When a C atom (bonded to 2 H, O and C) of intact adsorbed EtOH on clean Al(111) surface (adsorbed at an areal density of 0.91/nm²) is calculated with PBEsol ΔSCF on r2SCAN+rVV10 geometries (remark: its lab check passed, but had no case like this; the hole is probably overscreened in this small cell), the binding energy Eb of the carbon 1s level with respect to the Fermi energy after calibration to one experimental line is 287.25 eV.
We ran ωB97M-V//ωB97X-D3(BJ) on the gas-phase dissociation AlCl(OEt)⁻ → AlCl + OEt⁻ (remark: not checked against measurements) and found that its fragmentation energy at 0 K is 3.09 eV.
When adsorbed cyclo-CH2CH2CH2CH2CH2CH2CH2CH on the (111) surface of iridium is calculated with rev-vdW-DF2, the Bader charge on the adsorbate (net) is 0.01 e, the ΔWF on adsorption, 1.03 nm² per adsorbate is -1.00 eV and the largest harmonic frequency of the adsorbed species is 2969 cm⁻¹.
We ran r2SCAN+rVV10 on wurtzite Al0.75Sc0.25N with 8.33% Ga on the cation sublattice ((0001) film, equibiaxial strain 0%, one SQS realization, cell contents Al32Sc12Ga4N48) and found that its mean Z*⊥(Al), perpendicular to c is 2.61 e, its mean Born dynamical charge of Al along [0001] or [001] (c axis) is 2.73 e, its mean Z*⊥(Ga), perpendicular to c is 2.65 e, its mean Born dynamical charge of Ga along [0001] or [001] (c axis) is 2.76 e, its mean Z*⊥(Sc), perpendicular to c is 2.99 e and its mean Born dynamical charge of Sc along [0001] or [001] (c axis) is 3.25 e.
When an adlayer of SiF on Si-terminated IrSi(011) (axes b < a < c) (slab cell with a surface area of 1.57 nm²) is calculated with optB88-vdW//rev-vdW-DF2 (remark: not checked against measurements), the coverage-dependent average formation energy per adsorbate, θ = 0.6 nm⁻², relative to HF, SiH4 and H2 in the gas phase is -2.09 eV, the coverage-dependent average formation energy per adsorbate, θ = 2.5 nm⁻², relative to HF, SiH4 and H2 in the gas phase is -2.37 eV, the coverage-dependent average formation energy per adsorbate, θ = 5.1 nm⁻², relative to HF, SiH4 and H2 in the gas phase is -2.30 eV, the coverage-dependent average formation energy per adsorbate, θ = 5.7 nm⁻², relative to HF, SiH4 and H2 in the gas phase is -2.18 eV, the coverage-dependent average formation energy per adsorbate, θ = 6.4 nm⁻², relative to HF, SiH4 and H2 in the gas phase is -2.06 eV and the coverage-dependent average formation energy per adsorbate, θ = 7.6 nm⁻², relative to HF, SiH4 and H2 in the gas phase is -1.88 eV.
When CHOH on Cp-precovered Ru(0001) (1.9 Cp/nm²) (slab cell with a surface area of 1.59 nm²) is calculated with rev-vdW-DF2 (remark: an adsorbed state may be short-lived), the Bader charge on the adsorbate (net) is -0.48 e, the ΔΦ_ads is -0.08 eV and the largest harmonic frequency of the adsorbed species is 3479 cm⁻¹.
We ran r2SCAN-D4/SMD//B3LYP-D4 on the cleavage of the Si–O bond by aqueous HF2⁻ in the Si(OSiH3)2(OH)-OSiH3 cluster model of SiO2 (plus 3 explicit H2O, etchant conc. 1 M, proceeding associatively) (remark: this method missed its lab check) and found that its reactant-complex free energy at 25 °C, referenced to the free reactants is 14.9 kJ mol⁻¹, its ΔG‡(TS1) relative to separated reactants (Si–F formation + 2 H transfers, 25 °C) is 37.5 kJ mol⁻¹, its ΔG(INT1, adduct) at 25 °C relative to separated reactants is 25.6 kJ mol⁻¹, its free energy of the hydrogen-transfer transition state TS2 with respect to the isolated reactants at 25 °C is 33.5 kJ mol⁻¹, its G(INT2, adduct) − G(separated reactants) at 25 °C is 30.5 kJ mol⁻¹ and its Gibbs free energy of TS3 (Si-O bond cleavage) relative to the separated reactants at 25 °C is 40.4 kJ mol⁻¹.
When the reaction Si-N + HBr → Si-Br + H-N of one molecule with one Si-N bond in hydrogenated amorphous silicon carbon nitride (SiCN:H) with 39 at.% H (model composition Si36N22C28H54) (at one 1.76 Å bond between the attacked Si (bonded to 1 H, 1 N, 2 C) and the leaving N (bonded to 3 Si, at 112° and 128° to the bond), selected for its low transition state) is calculated with PBE0-D3(BJ) on r2SCAN+rVV10 geometries (remark: not checked against measurements; the glass is a bond-switching model; the molecule is no longer intact at the start), the initial-state energy (molecule next to the bond) referenced to the free gas and the bare glass is -0.66 eV.
When one Kr atom in OSG (SiCOH) with one methyl group per three Si atoms (modeled as Si30C10O55H30) (at the migration bottleneck of one model cell, inside a ring containing 11 Si and 11 O, centre 1.21 Å from the nearest atom of the guest-free glass, minimum guest–host distance 2.64 Å (Kr–H)) is calculated with r2SCAN on r2SCAN+rVV10 geometries (remark: not checked against measurements; the glass is a bond-switching model), the gas permeation barrier, taken as the maximum insertion energy along the easiest path through the glass with respect to the free gas is 1.03 eV and the diffusion energy barrier ΔE_diff (top of the easiest pathway through the glass, with the lowest-energy site as zero) is 1.07 eV.
When a substrate-free ZrO2 film 8 cation layers thick, cut parallel to the (112) plane of the tetragonal P42/nmc crystal (indices referred to a 3.6 × 3.6 × 5.2 Å cell, 3 O adsorbed as peroxide per 37 Å² surface cell on each side) is calculated with r2SCAN+rVV10 (remark: not checked against measurements; rough), the energy of an S = 1 state with respect to the S = 0 state is 3.5 eV.
We ran HISS + transition-state theory with r2SCAN prefactors on oxygen vacancy in amorphous In–Ga–Zn–O (In:Ga:Zn = 3:2:1) (174-atom cell, configuration 5) (remark: a learned potential made the glass; not checked against measurements) and found that its log10 of the effective defect diffusivity in cm²/s at 100 °C, Fermi level at the conduction band minimum, including trapping at charge 0 is -25.8, its log10 of the effective defect diffusivity in cm²/s at 200 °C, Fermi level at the conduction band minimum, including trapping at charge 0 is -20.5, its log10 of the effective defect diffusivity in cm²/s at 300 °C, Fermi level at the conduction band minimum, including trapping at charge 0 is -17.0 and its log10 of the effective defect diffusivity in cm²/s at 400 °C, Fermi level at the conduction band minimum, including trapping at charge 0 is -14.6.
When SiHF2* -> SiHF* + F* on RhSi(011) with the MnP structure, Si-terminated, in the b < a < c setting is calculated with r2SCAN+rVV10//rev-vdW-DF2 (remark: not checked against measurements), the ΔE of reaction with adsorbates at infinite separation is -0.13 eV.
We ran scalar-relativistic MP2 on an isolated neutral Tc–La atom pair (lowest state found, head-on (180° c.m. scattering), c.m. energies) (remark: not checked against measurements; less sure, as one determinant describes the pair poorly) and found that its minimum interatomic separation R_min in a collision at 1000 eV is 0.714 Å.
When Si2H6(ads) → 2 SiH3(ads) on Rh(111) with 6.0 preadsorbed Cl atoms per nm² (slab cell with a surface area of 1.01 nm²) is calculated with optB88-vdW//rev-vdW-DF2 (remark: the same calculation in rev-vdW-DF2 missed its lab check on clean surfaces' barriers; it may split as it lands; the path may rise further; only an estimate, as no saddle converged; further bonds break past the saddle), the activation energy from the adsorbed reactant is 0.01 eV.
When the reaction W((CH3)3CN)2(N(CH3)2)* → W((CH3)3CN)2* + N(CH3)2* on W(110) is calculated with RPBE//rev-vdW-DF2 (remark: this method puts whole depositions too far uphill), the ΔE of reaction with adsorbates at infinite separation is -0.55 eV.
When gaseous Ti(NMe2)2(OH)2 (name: bis(dimethylamido)dihydroxotitanium) is calculated with binary-encounter-Bethe (BEB) theory on Hartree-Fock orbitals with an ωB97M-V threshold (remark: not checked against measurements; Hartree-Fock's electronic state may differ from DFT's), the total EI cross section (8 eV) is 0.00653 Å², the total EI cross section (10 eV) is 0.442 Å², the total EI cross section (12 eV) is 1.06 Å², the total EI cross section (15 eV) is 2.58 Å², the total EI cross section (20 eV) is 6.94 Å² and the total EI cross section (30 eV) is 14.0 Å².
When the reaction CHCHCHCHCHO* + O* → CHCCHCHCHO* + OH* on Mo(110) is calculated with harmonic transition-state theory on r2SCAN+rVV10//rev-vdW-DF2 (remark: the same calculation in rev-vdW-DF2 missed its lab check on barriers), the log10 of the forward reaction rate per site in s⁻¹ at unit coverages and 200 °C is -2.3, the log10 of the forward reaction rate per site in s⁻¹ at unit coverages and 300 °C is 0.5, the log10 of the forward reaction rate per site in s⁻¹ at unit coverages and 400 °C is 2.5 and the log10 kb (s⁻¹ per site, unit coverages) at 300 °C is 3.5.
We ran LAK on r2SCAN geometries on an O atom (bonded to 1 In and 2 Ga; 3.82 Å from the defect) at an O vacancy holding one H (charge -1; as H on metal; the missing O was bonded to 1 Ga and 2 Zn; nearest metals Zn at 1.8 Å, Zn at 2.5 Å, Ga at 2.7 Å, Zn at 3.4 Å and Ga at 3.8 Å) in reduced-density amorphous InGaZnO4 (ρ = 5.53 g cm⁻³) (remark: such values missed their lab check; a learned potential made the glass; metals trap two of the electrons, and in HSE06 such forms are almost never as stable as charge +1) and found that its oxygen-17 quadrupolar coupling C_Q is 4.81 MHz.
When the band of the bend of OH bonded to Si (2 modes per cell) at the reacting site before the step O-HfCl3* + H2O → O-HfCl2(OH)* + HCl (earlier: HfCl4 binds at O-H and loses Cl as HCl) on α-cristobalite SiO2(101) surface with 4.9 single silanol groups per nm² (1.6 nm² per periodic cell) is calculated with r2SCAN+rVV10 (remark: less sure, as it couples to atoms that were held), the contrib. of named motion to band is 77 %.
We ran rev-vdW-DF2 on inward diffusion of O at the Si-terminated C54-TiSi2(111) surface (axes a < b < c, 1.5 O atoms/nm², from its most stable site on the surface to that up to 2.15 Å deep) (remark: not checked against measurements; the clean surface is partly reconstructed) and found that its overall classical barrier height (ZPE excluded) is 1.75 eV, its change in the energy barrier on including zero-point energy is -0.02 eV and its frequency prefactor evaluated at 300 °C is 4.3e+12 s⁻¹.
When the gas-phase reaction SnH3(OtBu) → SnH3(OH) + Me2C=CH2 is calculated with CCSD(T)//PBE0-D3(BJ) (remark: not checked against measurements), the one-step enthalpic barrier at 298 K is 248.5 kJ mol⁻¹.
We ran HSE06 on V_Si near SiO2/4H-SiC on the polar (0001) and (000-1) faces (in 4H-SiC, 1.3 Å from C-face SiO2/4H-SiC(000-1) interface 2, site coordinated by 4 C) (remark: one site in one model; a metastable level; the defect moves or rebonds away from this site; this method missed its lab check; includes rebonding) and found that its E_opt(-1 → 0) above EV of 4H-SiC is 1.86 eV, its reorganization energy in the final charge state, q = -1 → 0 is 0.62 eV and its ΔQ = (Σ mi ΔR_i²)^½ between charge states 0 and -1 is 7.7 amu^½ Å.
We ran rev-vdW-DF2 on CH3C(C)N/NiAl(110) with mixed Al/Ni termination and found that its shortest C-Ni distance (adsorbate C, surface Ni) is 1.91 Å, its shortest C-Al distance (adsorbate C, surface Al) is 1.97 Å, its shortest N-Al distance (adsorbate N, surface Al) is 1.93 Å, its shortest N-Ni distance (adsorbate N, surface Ni) is 2.03 Å, its maximum C–C bond distance in the adsorbate is 1.50 Å and its C-H bond length of the adsorbed species is 1.10 Å.
When an isolated [001] wire in vacuum, 0.65 nm in diameter, of CuAl2 in No. 140 (modeled as a periodic Al7Cu4 cell of 11 atoms) is calculated with r²SCAN (remark: partly reconstructed from the ideal cut), the mean relative bond-length change Δd/d0 on relaxing the ideal bulk-truncated structure is -2.4 % and the largest center-to-center distance between atoms across the nanowire is 5.8 Å.
We ran optB88-vdW//rev-vdW-DF2 on the reaction SiH4* + Cl* → SiH3* + HCl* on Si-terminated CoSi2(111) (remark: not checked against measurements; an adsorbed state has a lower form, perhaps behind a barrier) and found that its ΔE of reaction with adsorbates at infinite separation is 0.16 eV.
When a Ga atom (bonded to 4 O at 1.81 to 1.88 Å) in amorphous Ga-Zn oxide (Ga:Zn = 2:1) (defect-free, quenched sample 2) is calculated with r²SCAN (remark: such values missed their lab check; a learned potential made the glass), the ⁷¹Ga NMR quadrupolar coupling parameter C_Q is -14.6 MHz and the asymmetry ηQ of the quadrupole coupling tensor is 0.14.
We ran r2SCAN+rVV10 on wurtzite Al0.67Sc0.33N with 12.5% Gd on the cation sublattice (zero stress, single Al26Sc16Gd6N48 SQS, homogeneous polarization switching via the nonpolar h-BN-like phase) (remark: not checked against measurements) and found that its polarization reversal barrier is 112.7 meV per formula unit and its relative energy of the reversed state (initial state = 0, dopants not redistributed) is 11.2 meV per formula unit.
When the Na_B defect in c-BN (net charge: +1, unpaired electrons: 3, free-carrier scattering omitted) is calculated with r2SCAN + T-matrix and Boltzmann transport (remark: this method missed its lab check on dopants that give free carriers; the defect's scattering is probably a little low; leaves out scattering by the defect's spin or reorientation), the lattice thermal conductivity at 300 K for a defect concentration of 1 × 10¹⁷ cm⁻³ is 811 W/m·K, the lattice thermal conductivity at 300 K for a defect concentration of 1 × 10¹⁸ cm⁻³ is 784 W/m·K, the lattice heat conductivity for 1 × 10¹⁹ defects per cubic centimeter at 300 K is 653 W/m·K, the 300 K lattice thermal conductivity at a defect density of 1E20 cm-3 is 335 W/m·K and the 300 K lattice thermal conductivity at a defect density of 1E21 cm-3 is 98.5 W/m·K.
When the Si_Cd defect in wurtzite CdSe is calculated with DD-RSH-CAM (remark: a further charge may be stable), the most positive thermodynamically stable charge state is 2 e and the lowest charge state that is stable is 0.00 e.
When the reaction RhCl(CO)2* + AlI3* → AlClI3* + Rh(CO)2* on the Al/Rh-terminated RhAl(110) surface is calculated with r2SCAN+rVV10//rev-vdW-DF2 (remark: the same calculation in rev-vdW-DF2 missed its lab check; close to its periodic image, so may depend on the cell's size; no saddle, as the path falls straight to the products), the top of the proposed energy profile, referenced to the individually adsorbed reactants is 2.33 eV.
When Al(CH3CH(CH2)CH3)2(Me-amd)(ad) → Al(CH3CH(CH2)CH3)(Me-amd)(ad) + CH3CH(CH2)CH3(ad) (CoAl(110) slab, Al/Co termination) (Me-amd: N,N'-dimethylacetamidinate) is calculated with r2SCAN+rVV10//rev-vdW-DF2 (remark: this method puts whole depositions too far uphill; the program warned about an electronic state; the slab's lower magnetic state isn't used), the ΔE of reaction with adsorbates at infinite separation is -0.64 eV.
When the gas-phase formation of Ga(C2H5)(CH3)2 and Zn(C2H5)(CH3) from Ga(CH3)3 and Zn(C2H5)2 via ligand exchange is calculated with PW6B95-D3(BJ)//ωB97X-D3(BJ) (remark: not checked against measurements), the ΔrH(298 K) is -5.8 kJ mol⁻¹.